Calculated properties

## ordered Cd0.2Zn0.8Se0.8Te0.2 (Imm2, no. 44)
mBEEF results
mean electron mass: 0.12 m_e